Simulation summary

* NaYF4 (sodium yttrium fluoride) in R-3m, rhombohedral, (11-20) surface, 3.8 Å thick: HSEsol theoretical smallest direct gap 8.460 eV
* Zr3MoN4 in P-6m2, hexagonal, Sn_Zr center (site 2 of 2), 1/12 substitution: DFT-PBE lattice constant a 3.111 Å, lattice constant c 11.19 Å, mean distance from the doped site to its 6 nearest neighbours 2.384 Å, change in volume per atom 1.279 %
* BP (boron phosphide), film with its surfaces parallel to the (110) planes, approximately 10 Å thick, with Sb on the outermost P sites: vdW-DF-cx work function 3.97 eV
* Ti2GaAs3 in P-6m2, hexagonal, Cd_Ga center, 1/4 substitution: DFT-PBE density of states within about 0.4 eV of the Fermi level 0.517 states/eV per atom
* VC (vanadium carbide) in P-6m2, hexagonal, (11-20) surface, 9.8 Å thick: DFT-PBE net magnetic moment 0.05 μB per atom
* LiO4Br, Se_Br center in a sheet, 1/4 substitution: DFT-PBEsol lattice constant a 4.419 Å, height between the outermost atoms 1.905 Å, mean distance from the doped site to its 4 nearest neighbours 1.664 Å, change in area per atom 0.507 %
* Hf4WC5 in R-3m, Zr substituting for Hf (site 1 of 2), 1 in 12: DFT-PBEsol substitution energy 0.10 eV
* InScGa2O6 in R3, rhombohedral: DFT (r2SCAN) formation energy -2.42 eV per atom
* Sc2SnO5, (001) film, about 10 Å thick (on the ordered crystal's own axes), with Se for the outermost O: hybrid DFT (HSE06) theoretical smallest direct gap 0.763 eV
* Ca6N2BiSb in Fm-3m: DFT-PBE density 4.243 g/cm³, mean distance to the nearest neighbour 2.650 Å, lattice constant a 9.789 Å, mean distance from Bi to its 12 nearest neighbours 3.461 Å, mean distance from Sb to its 12 nearest neighbours 3.461 Å
* half-Heusler NbCoSb, As_Sb center, 1/8 substitution: DFT-PBEsol substitution energy -0.47 eV
* YCl in R-3m, sheet, 1 layer: DFT (LDA) (remark: doubtful: it includes the strain energy of another functional's geometry) formation energy -1.61 eV per atom